DFT results

Crystal & Space group & experiment & Functional & Calculated band gap [eV] \\
\hline
2H-SiC & P63mc & band gap = 3.3 eV (2H) & HSE06@PBE & 3.2 \\